[r2SCAN+D4, harmonic] GeH4 in I-43m: lowest zone-centre optical mode frequency calculated with r2SCAN (negative if imaginary) = 192 1/cm, highest Γ-point phonon frequency without LO-TO splitting (r2SCAN) = 2166 1/cm, min. cell-doubling phonon freq. (r2SCAN, imaginary as negative) = -12 1/cm, maximum phonon frequency (r2SCAN) = 2193 1/cm